| compound | space group | functional | ρ_calc [g/cc] | formation energy with respect to competing phases [meV per atom] | cohesive energy of the solid [eV atom⁻¹] |
|---|---|---|---|---|---|
| MgCdSe2 | P-4m2, No. 115 | r²SCAN | 4.44 | 5 | 3.07 |